First-principles data

[harmonic transition-state theory on RPBE//rev-vdW-DF2] breakdown of CCHCHCCHC* into CCHCHC* and CHC* on an Rh(111) surface carrying a preadsorbed N layer of 4.0 atoms per nm², 1.01 nm² cell: log10 of the backward rate constant in site⁻¹ s⁻¹ at 300 °C and unit coverages = 2.3
[harmonic transition-state theory on rev-vdW-DF2] Ta(NH2)F5(ads) → Ta(NH2)F4(ads) + F(ads) on ε-TaN(10-11) (N termination) (remark: this method missed its lab check on barriers; the path may not begin at the reactant's pose; the saddle is mainly another motion than the bond's breaking): log10 of the backward rate constant in site⁻¹ s⁻¹ at 300 °C and unit coverages = -2.5
[harmonic transition-state theory on RPBE//rev-vdW-DF2] conversion of adsorbed MoO2I2 and adsorbed hydrogen into adsorbed MoO2I and adsorbed HI on Mo(110) (remark: a bond is so stretched that an adsorbate may be little more than its pieces; no saddle, and the path may rise further): log10 of the backward rate constant in site⁻¹ s⁻¹ at 300 °C and unit coverages = 11.0
[harmonic transition-state theory on rev-vdW-DF2] surface reaction Nb(CH3)2Cl_ads → Nb(CH3)Cl_ads + CH3_ads on NbSi2(10-12), Si termination (remark: this method missed its lab check on barriers): log10 of the backward rate constant in site⁻¹ s⁻¹ at 300 °C and unit coverages = 3.2
[harmonic transition-state theory on RPBE//rev-vdW-DF2] CH2OH_ads → CH2_ads + OH_ads on Mo2N(001) (β phase, Mo/N surface termination): log10 of the backward rate constant in site⁻¹ s⁻¹ at 300 °C and unit coverages = -0.3
[harmonic transition-state theory on RPBE//rev-vdW-DF2] SiH2OH(ads) → SiH2(ads) + OH(ads) on Ru(0001) (remark: the barrier may be far too high, as the path may not begin at the reactant's lowest pose): log10 of the backward rate constant in site⁻¹ s⁻¹ at 300 °C and unit coverages = 8.5
[harmonic transition-state theory on r²SCAN+rVV10//rev-vdW-DF2] *SiF2N(CH3)2 → *SiFN(CH3)2 + *F on the Ni/Si-terminated NiSi(111) facet (remark: the same calculation in rev-vdW-DF2 missed its lab check on barriers; the surface itself rearranges; no saddle, as the path falls straight to the products): log10 of the backward rate constant in site⁻¹ s⁻¹ at 300 °C and unit coverages = 3.0
[harmonic transition-state theory on RPBE//rev-vdW-DF2] the reaction CH2CH2I* → CH2CHI* + H* on Cu(111) (remark: only an estimate, as no saddle converged; a reactant or product has no intact minimum): log10 of the backward rate constant in site⁻¹ s⁻¹ at 300 °C and unit coverages = 4.6
[harmonic transition-state theory on rev-vdW-DF2] loss of one I atom from adsorbed SiFI3 to the surface, forming SiFI2* and I*, on Si-terminated MoSi2(112) in the tetragonal phase (remark: this method missed its lab check on barriers): log10 of the backward rate constant in site⁻¹ s⁻¹ at 300 °C and unit coverages = 8.6, log10 of the reaction probability per incident gas molecule at 300 °C = 0.0
[harmonic transition-state theory on optB88-vdW//rev-vdW-DF2] reaction Co(tmeda)Cl* + Al(CH3)2Cl2* → Co(tmeda)(CH3)Cl* + Al(CH3)Cl2* on Al/Co-terminated CoAl(110), tmeda: tetramethylethylenediamine (remark: the same calculation in rev-vdW-DF2 missed its lab check on barriers; the barrier may be far too high, as the path may not begin at the reactant's lowest pose; only an estimate, as no saddle converged): log10 of the backward rate constant in site⁻¹ s⁻¹ at 300 °C and unit coverages = -5.0
[harmonic transition-state theory on optB88-vdW//rev-vdW-DF2] Cl atom transfer from adsorbed AlClI to the Al-terminated Al3Ta(110) surface, leaving AlI* (remark: the same calculation in rev-vdW-DF2 missed its lab check on barriers; the surface itself rearranges): log10 of the backward rate constant in site⁻¹ s⁻¹ at 300 °C and unit coverages = 12.2
[harmonic transition-state theory on rev-vdW-DF2] I* + SiH4* → HI* + SiH3* on Si-terminated TaSi2(10-12) (remark: this method missed its lab check on barriers; the barrier may be far too high, as the path may not begin at the reactant's lowest pose): log10 of the backward rate constant in site⁻¹ s⁻¹ at 300 °C and unit coverages = 10.2
[harmonic transition-state theory on RPBE//rev-vdW-DF2] loss of one H atom from adsorbed W(OH)Cl4 to the surface, forming WOCl4* and H*, on Si-terminated WSi2(112) in the tetragonal phase (remark: only an estimate, as no saddle converged): log10 of the backward rate constant in site⁻¹ s⁻¹ at 300 °C and unit coverages = 1.3
[harmonic transition-state theory on rev-vdW-DF2] dissociation of adsorbed Ti(CH3)Cl2 into adsorbed TiCl2 and CH3 on the Si-terminated C54 TiSi2(111) surface (remark: this method missed its lab check on barriers): log10 of the backward rate constant in site⁻¹ s⁻¹ at 300 °C and unit coverages = 8.1
[harmonic transition-state theory on rev-vdW-DF2] SiI2N(C(CH3)(NCH3))(CH3)* → Me-amd* + SiI2* on Ni-terminated δ-Ni2Si(100) (b < a < c), Me-amd: N,N'-dimethylacetamidinate (remark: this method missed its lab check on barriers; a bond is so stretched that an adsorbate may be little more than its pieces; the barrier may be too low, as DFT didn't follow the whole path): log10 of the backward rate constant in site⁻¹ s⁻¹ at 300 °C and unit coverages = 5.8
[harmonic transition-state theory on RPBE//rev-vdW-DF2] formation of SiH* and H* from SiH2* on the Co/Si-terminated CoSi(100) slab at an initial coverage of 12.8 Si* per nm², 1.17 nm² cell (remark: the surface itself rearranges; the layer rearranges into a higher form than its reference, and a lower one may exist): log10 of the backward rate constant in site⁻¹ s⁻¹ at 300 °C and unit coverages = 9.1